DFT results

Crystal	Symmetry	Theory	Result
AcHCl2	P21/m	r2SCAN	nearest neighbours (Ac–H) 2.47 Å; nearest neighbours (H–Cl) 2.83 Å; nearest neighbours (Ac–Cl) 3.02 Å
Ag8TeSe6	Pmn21	r2SCAN	nearest neighbours (Te–Se) 2.54 Å; nearest neighbours (Ag–Se) 2.57 Å
CaLaCuTe2Se	Cmcm	r²SCAN+rVV10	nearest neighbours (Cu–Se) 2.56 Å; nearest neighbours (Cu–Te) 2.62 Å; nearest neighbours (La–Se) 3.01 Å; nearest neighbours (Ca–Se) 3.03 Å
CoSF	P2/m	r2SCAN	nearest neighbours (Co–F) 2.06 Å; nearest neighbours (S–S) 2.13 Å
messelite (Ca2Fe(PO4)2·2H2O)	-	r²SCAN+U	nearest neighbours (H–O) 0.99 Å; nearest neighbours (P–O) 1.52 Å; nearest neighbours (Fe–O) 2.14 Å; nearest neighbours (Ca–O) 2.32 Å
H3O2	C2/c	r²SCAN+rVV10	nearest neighbours (H–O) 0.98 Å
chromium aluminum boride (Cr3AlB4)	Pmmm	r2SCAN	nearest neighbours (B–B) 1.73 Å; nearest neighbours (Cr–B) 2.14 Å; nearest neighbours (Al–B) 2.23 Å
Co-Ni compound CoNi3	Pmmn	r2SCAN	nearest neighbours (Ni–Ni) 2.44 Å; nearest neighbours (Co–Ni) 2.45 Å
sodium lithium manganese bromide (NaLi2MnBr6)	P1	r²SCAN+U+rVV10	nearest neighbours (Mn–Br) 2.50 Å; nearest neighbours (Li–Br) 2.56 Å; nearest neighbours (Na–Br) 2.78 Å
Ba2Pb	Pnma	r2SCAN	nearest neighbours (Ba–Pb) 3.51 Å
scandium oxide (Sc16O15)	R-3m	r2SCAN	nearest neighbours (Sc–O) 2.20 Å
Pt-Ag-Au compound Pt3Ag3Au	P63/m	r2SCAN	nearest neighbours (Pt–Pt) 2.76 Å; nearest neighbours (Pt–Ag) 2.82 Å; nearest neighbours (Ag–Au) 2.84 Å
HfRh6Ge3P	P-6m2	r2SCAN	nearest neighbours (Rh–P) 2.36 Å; nearest neighbours (Rh–Ge) 2.39 Å; nearest neighbours (Hf–Ge) 3.02 Å
Li3Pd2Sn	Fddd	r2SCAN	nearest neighbours (Li–Pd) 2.74 Å; nearest neighbours (Pd–Sn) 2.74 Å
Rb3NaU3Se8	C2/m	r²SCAN+rVV10	nearest neighbours (U–Se) 2.82 Å; nearest neighbours (Na–Se) 2.97 Å; nearest neighbours (Rb–Se) 3.34 Å
Ba-Pt-Au compound Ba16Pt3Au5	Cm	r2SCAN	nearest neighbours (Ba–Pt) 3.12 Å; nearest neighbours (Ba–Au) 3.24 Å
La2FeNiGe4	Amm2	r2SCAN	nearest neighbours (Ni–Ge) 2.34 Å; nearest neighbours (Fe–Ge) 2.39 Å; nearest neighbours (La–Ge) 3.19 Å
C12H12CuN10O6	P-1	r²SCAN+rVV10	nearest neighbours (C–H) 1.08 Å; nearest neighbours (N–N) 1.13 Å; nearest neighbours (O–N) 1.23 Å; nearest neighbours (C–N) 1.34 Å; nearest neighbours (Cu–N) 1.96 Å
Ca-Ni-Al compound Ca3Ni3Al	Cmcm	r2SCAN	nearest neighbours (Ni–Ni) 2.41 Å; nearest neighbours (Ni–Al) 2.43 Å; nearest neighbours (Ca–Ni) 2.78 Å
YCoGeH	P4/nmm	r2SCAN	nearest neighbours (Y–H) 2.29 Å; nearest neighbours (Co–Ge) 2.33 Å
Ba8AgBi5	I-4	r²SCAN+rVV10	nearest neighbours (Ba–Bi) 3.48 Å; nearest neighbours (Ba–Ag) 3.62 Å
yttrium actinium bismuth oxide (YAcBi2O6)	R3	r2SCAN	nearest neighbours (Bi–O) 2.19 Å; nearest neighbours (Y–O) 2.26 Å; nearest neighbours (Ac–O) 2.44 Å
Ca-Mg-Pt-Ga compound CaMgPt2Ga2	P-3m1	r2SCAN	nearest neighbours (Pt–Ga) 2.51 Å; nearest neighbours (Mg–Pt) 2.85 Å; nearest neighbours (Ca–Ga) 3.25 Å
C13H15NO5	P-1	r²SCAN+rVV10	nearest neighbours (H–N) 1.04 Å; nearest neighbours (C–H) 1.08 Å; nearest neighbours (C–O) 1.22 Å; nearest neighbours (C–C) 1.36 Å
lithium manganese vanadium oxide (Li3MnV4O12)	P1	r²SCAN+U	nearest neighbours (V–O) 1.64 Å; nearest neighbours (Li–O) 1.93 Å; nearest neighbours (Mn–O) 2.10 Å
Au-In-Sn compound AuIn8Sn2	C2/m	r2SCAN	nearest neighbours (Au–In) 2.82 Å; nearest neighbours (In–Sn) 3.02 Å; nearest neighbours (In–In) 3.10 Å
Fe-Ni-Pd compound Fe2Ni3Pd2	C2/m	r2SCAN	nearest neighbours (Fe–Ni) 2.49 Å; nearest neighbours (Ni–Pd) 2.56 Å
calcium palladium aluminum oxide (Ca2PdAlO6)	P21/c	r2SCAN	nearest neighbours (Al–O) 1.89 Å; nearest neighbours (Pd–O) 1.97 Å; nearest neighbours (Ca–O) 2.30 Å
Gd2H2I3Cl	P3m1	r²SCAN+rVV10	nearest neighbours (Gd–H) 2.29 Å; nearest neighbours (Gd–Cl) 2.83 Å; nearest neighbours (H–I) 3.11 Å; nearest neighbours (Gd–I) 3.13 Å
La-Rh-Al compound LaRhAl	P-62m	r2SCAN	nearest neighbours (Rh–Al) 2.67 Å; nearest neighbours (La–Rh) 3.00 Å
Rb3ScF6	Fm-3m	r2SCAN	nearest neighbours (Sc–F) 2.01 Å; nearest neighbours (Rb–F) 2.62 Å
lanthanum rhodium boride (LaRh4B)	P6/mmm	r2SCAN	nearest neighbours (Rh–B) 2.17 Å; nearest neighbours (Rh–Rh) 2.70 Å; nearest neighbours (La–Rh) 3.09 Å